Within r²SCAN, monoclinic Rh10SnPb (No. 12) is found to have a shortest distance from Rh to its first shell of neighbours of 2.643 Å and a longest distance from Rh to its first shell of neighbours of 2.833 Å.
Within r²SCAN, NbRh (P2/m) is found to have a shortest distance from Rh to its first shell of neighbours of 2.732 Å and a longest distance from Rh to its first shell of neighbours of 2.912 Å.
Within r²SCAN, monoclinic Ba4RhAsBrCl (No. 10) is found to have a shortest distance from Rh to its first shell of neighbours of 3.056 Å and a longest distance from Rh to its first shell of neighbours of 3.124 Å.